formula	symmetry	theory	result
Cr7N	C2/m	r2SCAN meta-GGA	average volume per atom 12.1 Å³/atom
Re4Al6La6Sr6Ba3O35	Immm	r2SCAN meta-GGA	largest site-resolved magnetic moment 1.09 μB; ferromagnetic stabilization energy relative to the lowest competing magnetic order -386 meV per magnetic atom